Calculated properties

[one-shot HSE06 on r²SCAN+rVV10 orbitals and geometries] substrate-free HfO2 film with a thickness of 8 cation layers, cut parallel to the (011) plane of the polar Pca21 crystal, c-axis polarization, 1 HCl added to each side of the slab, in-plane cell area 37 Å² (remark: not checked against measurements; includes the effect of the field from its faces' net charge; it may have no barrier to the lower form; rough, as the bare film leaves this phase; only metastable): ΔE per adsorbed HCl with respect to the clean film (negative when adsorption is favored) = -1.342 eV
[r²SCAN+rVV10] wurtzite-structure GaN with 8.33% of its cation sites occupied by In, (0001) film, equibiaxial strain +1%, one SQS realization, cell contents Ga44In4N48: cell volume per cation = 23.58 Å3, c/a ratio = 1.603, mean dimensionless internal parameter, u = 0.3796, average in-plane stress (positive = tensile, negative = compressive) = 4.1 GPa
[harmonic transition-state theory on RPBE//rev-vdW-DF2] dissociation of adsorbed Al(CH2CHCH2) into Al* and CH2CHCH2* on Al/Rh-terminated RhAl(110): decadic logarithm of the forward rate coefficient in s⁻¹ at 200 °C = -0.8, decadic logarithm of the forward rate coefficient in s⁻¹ at 300 °C = 1.3, decadic logarithm of the forward rate coefficient in s⁻¹ at 400 °C = 2.7, log10 of the backward rate constant in site⁻¹ s⁻¹ at 300 °C and unit coverages = 6.3
[rev-vdW-DF2] adsorbed IrO(CH2CHCHCH2) on Ir(111): shortest adsorbate-surface Ir-Ir bond length = 2.45 Å, shortest C-Ir distance (adsorbate C, surface Ir) = 2.12 Å, shortest O-Ir distance (adsorbate O, surface Ir) = 2.07 Å, Ir–C bond distance in the adsorbate = 2.05 Å, maximum C–C bond distance in the adsorbate = 1.49 Å, Ir–O bond distance in the adsorbate = 1.82 Å